Simulation summary

## tetragonal Pr₂HoSi₂ (P4/mbm, No. 127), (2 1 1) slab
r2SCAN results
surface formation energy: 1.17 J m⁻²